intermetallic CaPd<sub>4</sub>AuSn<sub>2</sub> (space group R-3m) was studied in r²SCAN, where its electrons per atom (filled shells, Pd 4d) equals 9.5, its band centre from the Fermi level (filled shells, Pd 4d) equals -3.06 eV, its electrons per atom (filled shells, Au 5d) equals 9.7, its band centre from the Fermi level (filled shells, Au 5d) equals -4.47 eV, its electrons per atom (filled shells, Sn 5s) equals 1.5 and its band centre from the Fermi level (filled shells, Sn 5s) equals -7.91 eV.
K<sub>2</sub>BaRhO<sub>4</sub> (potassium barium rhodium oxide) (space group I-4m2) was studied in r²SCAN, where its electrons per atom (filled shells, K 3p) equals 5.9, its band centre from the valence band top (filled shells, K 3p) equals -12.66 eV, its electrons per atom (filled shells, Ba 5p) equals 5.9, its band centre from the valence band top (filled shells, Ba 5p) equals -11.51 eV, its electrons per atom (filled shells, Rh 4d) equals 7.0 and its band centre from the valence band top (filled shells, Rh 4d) equals -3.37 eV.
intermetallic Au<sub>8</sub>Sn (space group Immm) was studied in r²SCAN, where its electrons per atom (filled shells, Au 5d) equals 9.8, its band centre from the Fermi level (filled shells, Au 5d) equals -4.46 eV, its electrons per atom (filled shells, Sn 5s) equals 1.7, its band centre from the Fermi level (filled shells, Sn 5s) equals -7.52 eV, its electrons per atom (filled shells, Sn 5p) equals 2.9 and its band centre from the Fermi level (filled shells, Sn 5p) equals -4.38 eV.
Within r²SCAN, BaYNiS<sub>3</sub> (barium yttrium nickel sulfide) (space group Cmcm) is found to have an electrons per atom (filled shells, Ba 5p) of 6.0, a band centre from the Fermi level (filled shells, Ba 5p) of -13.55 eV, an electrons per atom (filled shells, Y 4d) of 2.0, an electrons per atom (filled shells, Ni 3d) of 8.7, a band centre from the Fermi level (filled shells, Ni 3d) of -1.96 eV and an electrons per atom (filled shells, S 3p) of 5.0.
La<sub>2</sub>Pt<sub>4</sub>GaGe<sub>3</sub> (lanthanum platinum gallium germanide) (space group P-4m2) was studied in r²SCAN, where its electrons per atom (filled shells, Ge 4p) equals 2.8 and its band centre from the Fermi level (filled shells, Ge 4p) equals -3.78 eV.
ZrTa<sub>5</sub>C<sub>5</sub> (zirconium tantalum carbide) (space group C2/m) was studied in r²SCAN, where its electrons per atom (filled shells, Zr 4d) equals 2.9, its electrons per atom (filled shells, Ta 5d) equals 3.8, its band centre from the Fermi level (filled shells, Ta 5d) equals -3.94 eV, its electrons per atom (filled shells, C 2p) equals 3.3 and its band centre from the Fermi level (filled shells, C 2p) equals -4.56 eV.
Within r2SCAN+rVV10, CuScSnTe<sub>3</sub> (copper scandium tin telluride) (space group Cmcm) is found to have an electrons per atom (filled shells, Sn 5p) of 1.8, an electrons per atom (filled shells, Te 5s) of 1.8, a band centre from the valence band top (filled shells, Te 5s) of -11.53 eV, an electrons per atom (filled shells, Te 5p) of 4.6 and a band centre from the valence band top (filled shells, Te 5p) of -3.00 eV.
La6Rh2IrPt (space group R3) was studied in r²SCAN, where its electrons per atom (filled shells, Ir 5d) equals 8.0, its band centre from the Fermi level (filled shells, Ir 5d) equals -2.85 eV, its electrons per atom (filled shells, Pt 5d) equals 8.9 and its band centre from the Fermi level (filled shells, Pt 5d) equals -3.84 eV.
KCrSnSe<sub>4</sub> (potassium chromium tin selenide) (space group Pm) was studied in r2SCAN+rVV10, where its electrons per atom (filled shells, Sn 5p) equals 2.1, its electrons per atom (filled shells, Se 4p) equals 4.7 and its band centre from the valence band top (filled shells, Se 4p) equals -2.15 eV.
Within r²SCAN, intermetallic Fe<sub>2</sub>Zn (space group P-3m1) is found to have an electrons per atom (filled shells, Fe 3d) of 6.9, a band centre from the Fermi level (filled shells, Fe 3d) of -2.09 eV, an electrons per atom (filled shells, Zn 3d) of 9.9 and a band centre from the Fermi level (filled shells, Zn 3d) of -7.30 eV.
Within r²SCAN, BaRh2Sn2 (space group Fddd) is found to have an electrons per atom (filled shells, Ba 5p) of 6.0, a band centre from the Fermi level (filled shells, Ba 5p) of -13.82 eV, an electrons per atom (filled shells, Rh 4d) of 8.6, a band centre from the Fermi level (filled shells, Rh 4d) of -2.44 eV, an electrons per atom (filled shells, Sn 5s) of 1.5 and a band centre from the Fermi level (filled shells, Sn 5s) of -7.79 eV.
Within r²SCAN, Sr4Nb2O9 (space group C2/c) is found to have an electrons per atom (filled shells, Nb 4d) of 2.6, a band centre from the valence band top (filled shells, Nb 4d) of -3.38 eV, an electrons per atom (filled shells, O 2p) of 5.1 and a band centre from the valence band top (filled shells, O 2p) of -1.85 eV.
Cs<sub>3</sub>YAc<sub>2</sub>S<sub>6</sub> (cesium yttrium actinium sulfide) (space group C2/m) was studied in r2SCAN+rVV10, where its electrons per atom (filled shells, S 3p) equals 4.9 and its band centre from the valence band top (filled shells, S 3p) equals -0.93 eV.
Ta<sub>2</sub>VS<sub>6</sub> (tantalum vanadium sulfide) (space group Cm) was studied in r2SCAN+rVV10, where its electrons per atom (filled shells, Ta 5d) equals 3.7, its electrons per atom (filled shells, V 3d) equals 3.8, its band centre from the valence band top (filled shells, V 3d) equals -1.79 eV, its electrons per atom (filled shells, S 3p) equals 4.4 and its band centre from the valence band top (filled shells, S 3p) equals -2.90 eV.
Within r2SCAN+rVV10, Bi5O7F (space group P-1) is found to have an electrons per atom (filled shells, F 2p) of 5.7 and a band centre from the valence band top (filled shells, F 2p) of -3.23 eV.
Within r²SCAN, Ca<sub>2</sub>NiZn<sub>2</sub>P<sub>3</sub> (calcium nickel zinc phosphide) (space group P6<sub>3</sub>/mmc) is found to have an electrons per atom (filled shells, Ni 3d) of 9.0, a band centre from the Fermi level (filled shells, Ni 3d) of -1.49 eV, an electrons per atom (filled shells, Zn 3d) of 10, a band centre from the Fermi level (filled shells, Zn 3d) of -7.28 eV, an electrons per atom (filled shells, P 3p) of 4.7 and a band centre from the Fermi level (filled shells, P 3p) of -2.90 eV.